DFT results

- ZnO [F-43m]: r2SCAN electron effective mass 0.18 electron masses; vs experimental value: ZnO (hexagonal (C6v), P63mc): electron mass 0.28 m_e (single crystal)
- BaLiAs [No. 187], pressure: 1.5 GPa: PBEsol electron effective mass 0.12 electron masses
- Li₈Te₃S [No. 221]: LDA electron effective mass 0.35 electron masses
- Al₃InP₄ [No. 115]: LDA (remark: doubtful) electron effective mass 0.32 electron masses
- antifluorite lithium sulphide [No. 225]: PBE electron effective mass 0.40 electron masses
- Ga3BP4 [P-43m]: PBE electron effective mass 0.28 electron masses
- zincblende gallium(III) arsenide [No. 216], under biaxial strain of -1.5% in the (111) plane: r2SCAN+rVV10 electron effective mass 0.06 electron masses; vs experimental value: unstrained GaAs (F-43m): electron mass 0.07 m_e (300 K)
- ZnMgO₂ [No. 156]: r2SCAN electron effective mass 0.28 electron masses